Simulation summary

With HSE06 on r2SCAN geometries, we obtain for a Ga atom (with a share of the trapped electrons; neighbours O at 1.88, 1.93 and 1.96 Å; nearest metal Zn at 2.66 Å; 1.68 Å from the defect) at an O vacancy (charge 0; the missing O was bonded to 1 Ga and 2 Zn; nearest metals Zn at 1.5 Å, Ga at 1.7 Å, Zn at 1.9 Å, Zn at 3.2 Å and Zn at 3.5 Å) in amorphous InGaZnO<sub>4</sub> cooled from the melt at 3 K/ps (remark: such values missed their lab check; a learned potential made the glass) a gallium-71 quadrupolar coupling C_Q of -23.3 MHz and an EFG asymmetry parameter η of 0.47.